Calculated properties

Ir in place of one Pd atom 1.9 Å below the Pd(100) surface / BEEF-vdW on rescaled rev-vdW-DF2 geometries (remark: the same calculation in rev-vdW-DF2 missed its lab check on pure metals) / formation energy of substitutional Ir on the Pd site (referenced to the elemental solids): 0.47 eV / segregation energy relative to the equivalent site 3.9 Å below the surface (negative if this site is favored): 0.04 eV
one Nb atom replacing an Si atom in the topmost plane of the C54-TiSi<sub>2</sub>(131) surface terminated by both Si and Ti, lattice constants ordered a < b < c / RPBE on rescaled rev-vdW-DF2 geometries (remark: the same calculation in rev-vdW-DF2 missed its lab check on pure metals) / formation energy of substitutional Nb on the Si site (referenced to the elemental solids): 1.36 eV / segregation energy relative to the equivalent site 4.6 Å below the surface (negative if this site is favored): -0.06 eV
(10-10) face of ruthenium with one zirconium atom incorporated substitutionally in its first atomic layer / r2SCAN+rVV10 on rescaled rev-vdW-DF2 geometries (remark: the same calculation in rev-vdW-DF2 missed its lab check on pure metals) / formation energy of substitutional Zr on the Ru site (referenced to the elemental solids): -1.99 eV / segregation energy relative to the equivalent site 4.6 Å below the surface (negative if this site is favored): -1.56 eV
(110) face of tungsten with one rhodium atom incorporated substitutionally in its first atomic layer / BEEF-vdW on rescaled rev-vdW-DF2 geometries (remark: the same calculation in rev-vdW-DF2 missed its lab check on pure metals) / formation energy of substitutional Rh on the W site (referenced to the elemental solids): -0.51 eV / segregation energy relative to the equivalent site 4.4 Å below the surface (negative if this site is favored): -1.36 eV
substitutional In on the Ni site in amorphous Ni<sub>55</sub>W<sub>45</sub>, avg. over sites / DFT-r2SCAN (remark: not checked against measurements; a learned potential made the glass) / substitution energy with bulk In and bulk Ni as reference states: 1.25 eV
one Ru atom filling a single Si vacancy 2.6 Å beneath the Si/Ti-terminated (0001) facet of Ti<sub>5</sub>Si<sub>3</sub> / r2SCAN+rVV10 on rescaled rev-vdW-DF2 geometries (remark: the same calculation in rev-vdW-DF2 missed its lab check on pure metals; the slab may have a lower magnetic state; run without spin, though it may be magnetic) / formation energy of substitutional Ru on the Si site (referenced to the elemental solids): 1.38 eV
substitutional Rh impurity at a lattice site 1.8 Å beneath the (100) surface of Cu / rev-vdW-DF2 (remark: this method missed its lab check on pure metals) / formation energy of substitutional Rh on the Cu site (referenced to the elemental solids): 0.05 eV / segregation energy relative to the equivalent site 5.4 Å below the surface (negative if this site is favored): 0.07 eV
one molybdenum atom incorporated on the nickel sublattice of NiAl at 1.4 Å below the aluminum-terminated (100) face / r2SCAN+rVV10 on rescaled rev-vdW-DF2 geometries (remark: the same calculation in rev-vdW-DF2 missed its lab check on pure metals; the clean slab may be magnetic) / formation energy of substitutional Mo on the Ni site, referenced to solid Mo and ferromagnetic solid Ni: 1.22 eV
substitutional Ta on the Ti site in amorphous TiB<sub>2</sub>, avg. over sites / RPBE on r2SCAN geometries (remark: not checked against measurements; a learned potential made the glass) / substitution energy with bulk Ta and bulk Ti as reference states: 0.53 eV
Mo_Si defect 5.0 Å beneath the Ni/Si-terminated (010) surface of NiSi, b < a < c setting / r2SCAN+rVV10 on rescaled rev-vdW-DF2 geometries (remark: the same calculation in rev-vdW-DF2 missed its lab check on pure metals) / formation energy of substitutional Mo on the Si site (referenced to the elemental solids): 3.08 eV
Rh in place of one Si atom in the top plane of the Si-terminated IrSi(011) surface, axes b < a < c / RPBE on rescaled rev-vdW-DF2 geometries (remark: the same calculation in rev-vdW-DF2 missed its lab check on pure metals) / formation energy of substitutional Rh on the Si site (referenced to the elemental solids): 2.06 eV
one scandium atom incorporated on the platinum sublattice of PtSi at 1.0 Å below the silicon-terminated (011) face, lattice constants ordered b < a < c, scandium displaced from the site upon relaxation / r2SCAN+rVV10 on rescaled rev-vdW-DF2 geometries (remark: the same calculation in rev-vdW-DF2 missed its lab check on pure metals) / formation energy of substitutional Sc on the Pt site (referenced to the elemental solids): -0.14 eV / segregation energy relative to the equivalent site 4.0 Å below the surface (negative if this site is favored): -0.63 eV